Formula & Symmetry & Functional & Remark & m$_e$* [m0] \\
\hline
AgBiOSe & P4/nmm & DFT (r2SCAN) & - & 0.19 \\
CdZrO3 & Pnma & DFT-LDA & - & 0.36 \\
Ge4SnSSe4 & R3m & DFT (r2SCAN) & doubtful: it relaxed to a cell whose proportions differ from the given one's by over 8% & 0.24 \\
BTaO$_4$ & F-43m & DFT (PBEsol) & - & 0.66 \\
Nb$_4$Co$_4$Ga$_2$BiSb & I-4 & vdW-DF2 & doubtful & 0.31 \\
ordered ZnS$_{0.2}$Te$_{0.8}$ & I-4 & r2SCAN+rVV10 & - & 0.12 \\
K$_2$MnCl$_4$Br$_2$ & I4/mmm & r2SCAN+rVV10 & - & 0.74 \\
KBa$_2$BiO$_5$ & Immm & r2SCAN+D3(BJ) & - & 0.76 \\
KIrSe2 & P-3m1 & DFT-LDA & - & 0.34 \\
K$_2$TlPO$_4$ & I-42m & DFT (r2SCAN) & - & 1.02 \\
KFe$_2$IO$_6$ & R3 & DFT (PBEsol) & doubtful: two programs disagree under PBEsol & 6.75 \\
Cd$_2$ScBiO$_6$ & R3 & DFT (r2SCAN) & - & 0.29 \\
Rb$_2$PdTeSe & Imm2 & DFT (PBEsol) & - & 0.49 \\
YCoH$_6$ & R-3m & rVV10 & - & 0.71 \\
Ca2MgCdO4 & Cmmm & r2SCAN+D3(BJ)-ATM & - & 0.30 \\
ordered Cd$_{0.5}$Hg$_{0.25}$Zn$_{0.25}$S$_{0.25}$Te$_{0.75}$ & Amm2 & HISS & - & 0.13 \\
YTlSe$_2$ & P6$_3$/mmc & GLLB-SC & doubtful & 0.44 \\
BaB$_2$C$_2$ & I4/mcm & mTASK & - & 0.77 \\
AlScY₂S₆ & R3, #146 & hybrid DFT (HSE06) & - & 1.05 \\
ordered Mg$_{0.5}$Hg$_{0.5}$O & R-3m & HSEsol & - & 0.40 \\
BaHfN$_2$ & I-42d & mBEEF & - & 0.85 \\
ordered Cs$_{0.5}$Li$_{0.5}$H & R3m & PBEsol+D4 & - & 0.58 \\
ordered AlSe$_{0.5}$S$_{0.5}$ & P2/m & SCAN+rVV10 & - & 0.45 \\
Ba$_2$HgO$_2$Cl$_2$ & C2/m & r2SCAN-L & - & 0.67 \\